First-principles data

Q: What does DFT (PBE) give for $\mathrm{Sb_{S}}$ in trigonal S (P3$_{1}$21, no. 152) (1 in 27)?
A: The total magnetic moment per cell is 0.999 μ_B and the largest atomic spin magnetic moment is 0.311 μ_B.

Q: What does DFT-LDA give for $\mathrm{Ge_{In}}$ in rhombohedral AsGaInP (R3m, no. 160) (1 in 7) (remark: doubtful)?
A: The total magnetic moment per cell is 0.000 μ_B and the largest atomic spin magnetic moment is 0.000 μ_B.

Task: estimate the DFT (PBE) result for neutral $\mathrm{V_{Mg}}$ in rocksalt MgSe (Fm$\bar{3}$m, no. 225) (54-atom cell) (remark: doubtful).
Answer: total magnetic moment per cell 0.119 μ_B and largest atomic spin magnetic moment 0.006 μ_B

Q: What does DFT (PBEsol) give for $\mathrm{N_{C}}$ (next to 1 Si and 3 Ti) in rhombohedral C$_{2}$SiTi (R3m, no. 160) (1 in 14) (remark: doubtful: the moment doesn't fit the electron count, so bands are partly filled on this k-mesh)?
A: The total magnetic moment per cell is 0.692 μ_B and the largest atomic spin magnetic moment is 0.066 μ_B.

Task: estimate the r2SCAN meta-GGA result for neutral $\mathrm{As_{i}}$ in triclinic As$_{5}$Ga$_{3}$In$_{2}$ (P1, no. 1) (30-atom cell) (remark: doubtful).
Answer: total magnetic moment per cell 1 μ_B and largest atomic spin magnetic moment 0.295 μ_B

Task: estimate the DFT (PBEsol) result for $\mathrm{C_{N}}$ in tetragonal Cl$_{4}$NRe (I4, no. 79) (1 in 4).
Answer: total magnetic moment per cell 0.998 μ_B and largest atomic spin magnetic moment 0.346 μ_B

Task: estimate the DFT (PBEsol) result for neutral $\mathrm{Sn_{Se}}$ in rocksalt SeSn (Fm$\bar{3}$m, no. 225) (32-atom cell) (remark: doubtful: the moment doesn't fit the electron count, so bands are partly filled on this k-mesh).
Answer: total magnetic moment per cell 0.652 μ_B and largest atomic spin magnetic moment 0.074 μ_B

Q: What does DFT (PBE) give for neutral $\mathrm{F_{i}}$ in tetragonal Ca$_{3}$F$_{8}$Pb (P4/mmm, no. 123) (24-atom cell) (remark: doubtful)?
A: The total magnetic moment per cell is 1 μ_B.

Q: What does HSEsol give for $\mathrm{Pb_{Bi}}$ in a sheet of BiS$_{3}$Sb (1 in 4) (remark: doubtful)?
A: The total magnetic moment per cell is 0.998 μ_B.

Task: estimate the DFT-LDA result for a neutral Sb vacancy (site 2 of 2) in SbNiO3 (R3) (40-atom cell) (remark: doubtful).
Answer: total magnetic moment per cell 0.128 μ_B and largest atomic spin magnetic moment 1.323 μ_B

Task: estimate the HSE03 result for As substituting for Se in Sn4S5Se2Te (Cm) (1 in 4) (remark: doubtful).
Answer: total magnetic moment per cell 0.031 μ_B and largest atomic spin magnetic moment 0.050 μ_B

Task: estimate the DFT (PBE) result for neutral $\mathrm{V_{Mg}}$ (7-fold site) in monoclinic As$_{4}$Mg$_{4}$RbSc (P2/m, no. 10) (30-atom cell) (remark: doubtful).
Answer: total magnetic moment per cell 0.455 μ_B and largest atomic spin magnetic moment 0.172 μ_B

Task: estimate the r2SCAN+D4 result for Sb substituting for Te in Ga4TeSeS2 (P3m1) (1 in 4) (remark: doubtful: the moment doesn't fit the electron count, so bands are partly filled on this k-mesh).
Answer: total magnetic moment per cell 0.556 μ_B and largest atomic spin magnetic moment 0.121 μ_B

Q: What does r2SCAN0 give for P substituting for S (next to 3 Zr) in ZrTiS4 (P-3m1) (1 in 16) (remark: doubtful)?
A: The total magnetic moment per cell is 0.500 μ_B and the largest atomic spin magnetic moment is 0.136 μ_B.

Q: What does DFT (PBEsol) give for neutral $\mathrm{V_{Sr}}$ in tetragonal O$_{6}$Sr$_{2}$TiZr (I4/m, no. 87) (40-atom cell) (remark: doubtful)?
A: The total magnetic moment per cell is 0.437 μ_B and the largest atomic spin magnetic moment is 0.032 μ_B.

Q: What does HSE06 hybrid DFT give for a neutral vanadium-on-tungsten antisite (site 2 of 2) in orthorhombic NbS$_{8}$VW$_{2}$ (Pmm2, no. 25) (24-atom cell)?
A: The total magnetic moment per cell is 4.789 μ_B and the largest atomic spin magnetic moment is 1.240 μ_B.

Task: estimate the DFT (PBE) result for Co(Cr) in rhombohedral lanthanum chromite (substitution level 1/6).
Answer: total magnetic moment per cell 3 μ_B and largest atomic spin magnetic moment 2.221 μ_B

Q: What does mBJ give for $\mathrm{Sb_{Zn}}$ (next to 3 S and 1 Se) in rhombohedral SSeZn$_{2}$ (R3m, no. 160) (1 in 14)?
A: The total magnetic moment per cell is 1 μ_B and the largest atomic spin magnetic moment is 0.320 μ_B.

Q: What does B3LYP give for $\mathrm{N_{S}}$ (site 1 of 3) in trigonal S$_{3}$SeSn$_{2}$ (P3m1, no. 156) (1 in 12)?
A: The total magnetic moment per cell is 1 μ_B and the largest atomic spin magnetic moment is 0.591 μ_B.

Task: estimate the optB86b-vdW+U result for Ge substituting for Ga in CrGaO3 (R3c) (25% Ge).
Answer: total magnetic moment per cell 12.95 μ_B and largest atomic spin magnetic moment 3.262 μ_B

Task: estimate the DFT (PBE) result for $\mathrm{N_{O}}$ (next to 1 Hf and 1 Zr) in tetragonal Ba$_{2}$HfO$_{6}$Zr (P4/mmm, no. 123) (16.7% N).
Answer: total magnetic moment per cell 1 μ_B and largest atomic spin magnetic moment 0.268 μ_B

Q: What does DFT (PBE) give for $\mathrm{Al_{Zn}}$ in schafarzikite-type O$_{4}$Sb$_{2}$Zn (1 in 4) (remark: doubtful)?
A: The total magnetic moment per cell is 0.157 μ_B and the largest atomic spin magnetic moment is 0.003 μ_B.

Q: What does r2SCAN+D3(BJ) give for $\mathrm{Cu_{Zn}}$ (site 2 of 2) in rhombohedral Cd$_{2}$HgS$_{5}$Zn$_{2}$ (R3m, no. 160) (1 in 8) (remark: doubtful: the moment doesn't fit the electron count, so bands are partly filled on this k-mesh)?
A: The total magnetic moment per cell is 0.900 μ_B and the largest atomic spin magnetic moment is 0.378 μ_B.

Task: estimate the DFT (PBE) result for $\mathrm{Ag_{Cd}}$ (site 2 of 2) in trigonal CdHgS$_{3}$Zn (P3m1, no. 156) (25% Ag) (remark: doubtful).
Answer: total magnetic moment per cell 0.153 μ_B and largest atomic spin magnetic moment 0.033 μ_B